Compound	Symmetry	Case	Functional	Result
C11b molybdenum digermanide	-	+1.6% uniaxial strain along [001]	WC	density of states within about 0.2 eV of the Fermi level 0.276 states/eV per atom; mean Fermi velocity 3.875 10⁵ m/s
rhombohedral ordered Zn0.2Cd0.8S0.4Se0.6	R3m	+2% biaxial strain in the (0001) plane	PET-OMAD-S (machine-learned potential)	volume 26.2 Å³/atom